Simulation summary

Formula  Space group  System  Theory  Remark  Result  observed
monoclinic tricalcium tungstate (Ca3WO6)  No. 14  +0.5% biaxial strain in the (100) plane  hybrid DFT (HSE06)  -  computed smallest direct gap 4.944 eV; energy relative to the unstrained cell 0.418 meV/atom; mean in-plane stress, positive in tension 1.226 GPa  -
Cs2ScI5  P4/mmm  -0.75% uniaxial strain along [001]  hybrid DFT (HSE06)  -  computed smallest direct gap 3.147 eV; energy relative to the unstrained cell 0.270 meV/atom; uniaxial stress, positive in tension -0.220 GPa  -
monoclinic Lu2AlNbO7  No. 8  +1.6% biaxial strain in the (001) plane  DFT-PBEsol  doubtful  hole mass (harmonic mean over directions) 3.517 m_e  -
tetragonal Mo2Al3  No. 139  -  DFT (r2SCAN)  -  computed band gap 0.00 eV  -
trigonal CScMo  No. 156  -  DFT-PBEsol  -  volume 14.3 Å³/atom  -
triclinic C5H4P2O3Se2  No. 2  -  r²SCAN+D4  -  volume 14.8 Å³/atom  -
SnGeSe2  R-3m  -  EV93  -  computed band gap 0.00 eV  -
tetragonal Ag2Li2TiS4  No. 121  -  DFT (LDA)  -  hole mass (harmonic mean over directions) 0.986 m_e  -
TaC2  P6/mmm  on the lattice of TaB2  DFT-PBEsol  -  density of states within about 0.2 eV of the Fermi level 0.470 states/eV per atom; mean Fermi velocity 8.053 10⁵ m/s  -
tetragonal MgZrPd2  No. 123  -  DFT-PBEsol  -  lowest optical phonon at the zone centre (negative if imaginary) 98.29 cm⁻¹  -
PtAgIr6  P4/mmm  -  DFT-PBEsol  -  lowest optical phonon at the zone centre (negative if imaginary) 90.90 cm⁻¹  -
hexagonal YNi4B  No. 191  at 2.5 GPa  SevenNet-0 (machine-learned potential)  -  volume 12.3 Å³/atom  -
Pb3HgTe4  R-3m  -  DFT (r2SCAN)  -  formation energy -0.37 eV/atom  -
tetragonal Ti4CoCu3  No. 107  -1.6% biaxial strain in the (001) plane  SevenNet-l3i5 (machine-learned potential)  -  volume 14.0 Å³/atom  -
rhombohedral Cs3K2AgSb2  No. 166  -  AM05  -  mean electron effective mass 0.17 m_e  -
trigonal RhCo4Ni  No. 156  -  DFT (LDA)  -  volume 10.8 Å³/atom  -
ScPtCuIn  F-43m  -  DFT (r2SCAN)  -  density of states within about 0.2 eV of the Fermi level 0.493 states/eV per atom; mean Fermi velocity 5.940 10⁵ m/s  -
tetragonal Mg5Y  No. 123  -  DFT (r2SCAN)  -  formation energy -0.05 eV/atom  -
monoclinic TiMo3Se5Te3  No. 8  +2.25% biaxial strain in the (100) plane, other dimensions held  r²SCAN+D3(BJ)  -  density of states within about 0.4 eV of the Fermi level 0.384 states/eV per atom; energy relative to the unstrained cell 10.34 meV/atom; mean in-plane stress, positive in tension 3.081 GPa  -
rhombohedral Nb2Fe3Sn2  No. 160  -  BEEF-vdW  -  volume 15.9 Å³/atom  -
cubic Ti3Ru  No. 225  at 10 GPa  BEEF-vdW  doubtful  volume 14.8 Å³/atom  -
Cs2NbVS4  P-6m2  -  DFT (r2SCAN)  -  shear modulus (Hill average) 45.51 GPa; Young's modulus (Hill average) 112.3 GPa; elastic constant C11 130.3 GPa; elastic constant C12 45.07 GPa; elastic constant C13 28.19 GPa; elastic constant C33 172.3 GPa  -
tetragonal ordered Mo0.125W0.875  No. 123  -  PBEsol+DMFT  -  largest lasting moment of a d shell in the paramagnet 0.000 μB; largest instantaneous moment of a d shell 1.712 μB; mass enhancement of the quasiparticles 1.012  -
monoclinic K2NiPbO4  No. 10  spins alternating (010) planes  HISS  -  net magnetic moment 0.00 μB/atom  -
rhombohedral Se  R-3  at 4.5 GPa  DFT (LDA)  doubtful  hole mass (harmonic mean over directions) 2.471 m_e  Se (trigonal, P3121) at ambient pressure: hole mass 1.4 m_e (density-of-states)
monoclinic CaSnBr4  No. 12  -  vdW-DF-cx  -  shear modulus (Hill average) 8.05 GPa; Young's modulus (Hill average) 20.36 GPa; Poisson's ratio (Hill average) 0.264  -
monoclinic LuNbSe4  No. 15  +1% biaxial strain in the (001) plane, other dimensions held  DFT (r2SCAN)  doubtful: the gap is so narrow that the bands may be crossed or inverted  computed smallest direct gap 0.423 eV  -
trigonal Hf4Si2CO  No. 164  -  hybrid DFT (HSE06)  -  density of states within about 0.2 eV of the Fermi level 0.237 states/eV per atom; shear modulus (Hill average) 93.22 GPa; Young's modulus (Hill average) 237.3 GPa; elastic constant C11 277.8 GPa; elastic constant C12 91.56 GPa; elastic constant C13 140.4 GPa  -
VAu7  I4/mmm  -  OFR2  -  net magnetic moment 0.31 μB/atom  -
Na2H16SO12  P-1  +1.5% biaxial strain in the (001) plane  rVV10  -  energy relative to the unstrained cell 0.597 meV/atom; mean in-plane stress, positive in tension 0.712 GPa  -
cubic Fe6PtPd  No. 225  +1.5% uniaxial strain along [001]  EAM (force field)  -  volume 12.3 Å³/atom  -
orthorhombic TaWRhNi5  No. 38  -  OFR2  doubtful: it includes the strain energy of another functional's geometry  formation energy -0.24 eV/atom  -